Calculated properties

- K2GeSi (C2/c): HSE06 calculated minimum vertical gap between the valence and conduction bands 1.79 eV
- Cs2NiI6 (P-3m1): HSE06 calculated minimum vertical gap between the valence and conduction bands 0.63 eV
- ScSeBr (Pmmn, No. 59): PBE calculated minimum vertical gap between the valence and conduction bands 1.56 eV
- Na5Mn5P4N (P4/n): r²SCAN calculated minimum vertical gap between the valence and conduction bands 1.04 eV
- LaSeBr (Pnma, No. 62): PBE calculated minimum vertical gap between the valence and conduction bands 1.59 eV
- CaLiH3 (R-3c, No. 167): HSE06 calculated minimum vertical gap between the valence and conduction bands 3.58 eV
- MgBa2F6 (I4/mmm, No. 139): r2SCAN0 calculated minimum vertical gap between the valence and conduction bands 10.25 eV, density ρ 5.22 g/cc
- K2C2O5 (Imm2): HSE06 calculated minimum vertical gap between the valence and conduction bands 6.54 eV
- Lu5Na2K2CsO10 (R-3m, No. 166): r2SCANh calculated minimum vertical gap between the valence and conduction bands 4.17 eV, density ρ 7.26 g/cc, energy relative to the most stable decomposition products 8 meV/atom
- SrCd2I6 (P-3m1): HSE06+D3 calculated minimum vertical gap between the valence and conduction bands 3.35 eV, density ρ 5.39 g/cc, energy relative to the most stable decomposition products 34 meV/atom
- PbCa2I6 (P-31m, No. 162): HSE06 calculated minimum vertical gap between the valence and conduction bands 4.04 eV
- LuTlS2 (R3m, No. 160): HSE06 calculated minimum vertical gap between the valence and conduction bands 3.21 eV